Computed values

Within r²SCAN on HSE06 geometries, a pair made of Si substituting for La and Ge substituting for La in hexagonal lanthanum sesquioxide (P3̄m1, no. 164) (charge +1, spin 1/2, about C1 symmetry, nucleus: La with 7 O at 2.33 to 2.76 Å, 3.44 Å from the atom with the most spin, mean of 2 alike) (remark: this charge is never the stable one; the isotropic part lacks core polarization) is found to have a ¹³⁹La isotropic hyperfine coupling constant of 18.8 MHz and a b(¹³⁹La) (A∥ = a_iso + 2b) of 2.08 MHz.